{"compound": "LiCuMnO₄", "space_group": "Imma, No. 74", "method": "r2SCAN", "bulk modulus [GPa]": 138}
{"compound": "Bi₂MgO₄", "space_group": "C2/m, No. 12", "method": "r2SCAN", "bulk modulus [GPa]": 59}
{"compound": "Ca₂Cu₂Sn₃", "space_group": "Cmcm, No. 63", "method": "r2SCAN+rVV10", "bulk modulus [GPa]": 62}
{"compound": "GaTi15O32", "space_group": "P-4m2", "method": "PBEsol", "bulk modulus [GPa]": 186}
{"compound": "Ca₂DyPd₃", "space_group": "Cmmm, No. 65", "method": "r2SCAN", "bulk modulus [GPa]": 66}
{"compound": "Sr₂Au₃Bi", "space_group": "Imm2, No. 44", "method": "r2SCAN", "bulk modulus [GPa]": 52}
{"compound": "Rb₂InGe₄As₇", "space_group": "Cm, No. 8", "method": "r2SCAN", "bulk modulus [GPa]": 20}
{"compound": "Fe₂Si", "space_group": "P3̄m1, No. 164", "method": "r2SCAN", "bulk modulus [GPa]": 242}
{"compound": "FeNiCuGe₂", "space_group": "P3m1, No. 156", "method": "r2SCAN", "bulk modulus [GPa]": 134}
{"compound": "Lu₁₂FeTa₃O₂₈", "space_group": "C2, No. 5", "method": "r2SCAN", "bulk modulus [GPa]": 160}
{"compound": "Zr₂CuGa₃", "space_group": "Cm, No. 8", "method": "r2SCAN+rVV10", "bulk modulus [GPa]": 132}
{"compound": "B2 W₀.₅Mo₀.₅", "method": "r2SCAN", "bulk modulus [GPa]": 298}
{"compound": "cubic perovskite SrCoO₃", "space_group": "Pm3̄m, No. 221", "method": "r2SCAN", "bulk modulus [GPa]": 158}
{"compound": "Mn3FeGe2", "space_group": "Ibam", "method": "r2SCAN", "bulk modulus [GPa]": 94}
{"compound": "Ta3Ge", "space_group": "I-4", "method": "LDA", "bulk modulus [GPa]": 222}
{"compound": "MgHgSn2P4", "space_group": "I-4", "method": "r2SCAN+rVV10", "bulk modulus [GPa]": 67}
{"compound": "CaGeSe2", "space_group": "Pm", "method": "r2SCAN", "bulk modulus [GPa]": 41}
{"compound": "Cu₂InBS₄", "space_group": "I4̄, No. 82", "method": "r2SCAN", "bulk modulus [GPa]": 92}
{"compound": "Ba₃Ta₂O₇", "space_group": "I4/mmm, No. 139", "method": "r2SCAN", "bulk modulus [GPa]": 147}
{"compound": "Y2O2Te", "space_group": "I4/mmm", "method": "r2SCAN+rVV10", "bulk modulus [GPa]": 89}
{"compound": "Sr₂Bi₂S₅", "space_group": "P3̄m1, No. 164", "method": "r2SCAN+rVV10", "bulk modulus [GPa]": 40}
{"compound": "Li₄MnW₃O₁₂", "space_group": "P1, No. 1", "method": "r2SCAN+U", "bulk modulus [GPa]": 113}
{"compound": "Ti₄FeSb₂", "space_group": "I4/mcm, No. 140", "method": "r2SCAN", "bulk modulus [GPa]": 93}
{"compound": "ScTi₄N₅", "space_group": "C2/m, No. 12", "method": "r2SCAN", "bulk modulus [GPa]": 275}
{"compound": "ScPt₈", "space_group": "I4/mmm, No. 139", "method": "PBEsol", "bulk modulus [GPa]": 260}
{"compound": "TaON", "space_group": "I4₁md, No. 109", "method": "r2SCAN+rVV10", "bulk modulus [GPa]": 225}
{"compound": "aluminate sodalite Sr₄Al₆O₁₂Se", "method": "r2SCAN", "bulk modulus [GPa]": 88}
{"compound": "HfTiCu", "space_group": "P4/nmm", "method": "r2SCAN", "bulk modulus [GPa]": 129}
{"compound": "Zr₂TaB₆", "space_group": "P6/mmm, No. 191", "method": "r2SCAN", "bulk modulus [GPa]": 265}
{"compound": "PdZn₁₅Sn₁₆Sb₁₆P₁₆", "space_group": "P1, No. 1", "method": "r2SCAN+rVV10", "bulk modulus [GPa]": 61}
{"compound": "La₂Zn₅Al", "space_group": "Amm2, No. 38", "method": "PBEsol", "bulk modulus [GPa]": 71}
{"compound": "CoGa2", "space_group": "Fddd", "method": "r2SCAN", "bulk modulus [GPa]": 112}